- Cd1 Pb2 S1 Se2 (Imm2, no. 44): DFT (LDA) calculated smallest direct gap 0.929 eV
- Br1 Po1 Sc1 (Pmmn, no. 59): BEEF-vdW calculated smallest direct gap 0.517 eV
- platinum disulfide (P6₃mc, no. 186): sX-LDA calculated smallest direct gap 1.429 eV, median optical transition energy 3.292 eV
- MgHgO2 (C2/c), (001) surface, 5.3 Å film: HISS calculated smallest direct gap 4.997 eV
- P2S3 (Pmn21): PBEsol+D3(BJ) calculated smallest direct gap 2.374 eV
- TlHfS2F (P21/m): hybrid DFT (HSE06) calculated smallest direct gap 2.225 eV
- Br2 Cl2 Cs2 Pb1 (001) (I4/mmm, no. 139), 8.9 Å thick film: hybrid DFT (HSE06) calculated smallest direct gap 3.292 eV
- ordered Ge₀.₇₅Si₀.₂₅ (110) (I-42d, no. 122), 4.0-Å-thick slab passivated with hydrogen: HISS calculated smallest direct gap 3.122 eV
- CdSnO2 (P21/m), (110) surface, 8.3 Å film: HSE12 calculated smallest direct gap 2.414 eV
- barium metatantalate (110) (C2/m, no. 12), 14.3 Å thick film: DFT-PBEsol calculated smallest direct gap 4.149 eV [observed: bulk BaTa2O6 (tetragonal, P4/mbm): band gap = 3.8 eV]
- CaLa₂ThN₄ (calcium lanthanum thorium nitride) (I4/mmm, no. 139), (100) surface plane, 7.7 Å thick film: HSEsol calculated smallest direct gap 2.043 eV
- ordered In₀.₂Al₀.₈P₀.₄As₀.₆ (010) (Cm, no. 8), 4.0 Å thick film: DFT (LDA) calculated smallest direct gap 2.144 eV